Calculated properties

crystal, symmetry, case, theory, HSE06 mean hole effective mass mh* [m_e]
monoclinic Cu2 Se2 Sn1 Te2 Zn1, C2, carriers: holes, "HSE06 with spin-orbit coupling where it matters, averaged at 300 K, over all directions", 0.38
orthorhombic ordered CdTe₀.₇₅S₀.₂₅, Pmm2, -, "HSE06 with spin-orbit coupling where it matters, averaged at 300 K, over all directions", 0.41
Cu2MgSnTe4, I-42m, carriers: holes, "HSE06 with spin-orbit coupling where it matters, averaged at 300 K, over all directions", 0.47
Ag2ZnSnS4, I-42m, -, "HSE06 with spin-orbit coupling where it matters, averaged at 300 K, over all directions", 0.93
In2SnTe4, I-4, -, "HSE06 with spin-orbit coupling where it matters, averaged at 300 K, over all directions", 0.53
SrB2O4, Pbcn, -, "HSE06 with spin-orbit coupling where it matters, averaged at 300 K, over all directions", 3.20
Ag2HgSiSeS3, Cm, -, "HSE06 with spin-orbit coupling where it matters, averaged at 300 K, over all directions", 1.01
monoclinic Cd2 S3 Zn1, Cc, -, "HSE06 with spin-orbit coupling where it matters, averaged at 300 K, over all directions", 0.94
chalcopyrite silver aluminium telluride, -, -, "HSE06 with spin-orbit coupling where it matters, averaged at 300 K, over all directions", 0.51
tetragonal Mg1 Se4 Sn1 Tl2, I-42m, -, "HSE06 with spin-orbit coupling where it matters, averaged at 300 K, over all directions", 0.46
Cu2HgSnTeSe3, Cm, -, "HSE06 with spin-orbit coupling where it matters, averaged at 300 K, over all directions", 0.53
orthorhombic Ag2 Ge1 Se1 Te2, Cmc2₁, -, "HSE06 with spin-orbit coupling where it matters, averaged at 300 K, over all directions", 1.06